Calculated properties

InGaZnO4 in a low-density amorphous state at 5.53 g/cm³, O atom (bonded to 2 In and 2 Zn; 3.87 Å from the defect) at interstitial H (charge -1; as H on metal; nearest metals Zn at 1.6 Å, Zn at 1.7 Å, In at 3.2 Å, In at 3.4 Å and Zn at 3.4 Å)
functional: HSE06 on r²SCAN geometries
remark: such values missed their lab check; a learned potential made the glass; usually not the lowest form at this charge; the sign means little, as η is near 1
NQCC C_Q for ¹⁷O: -0.97 MHz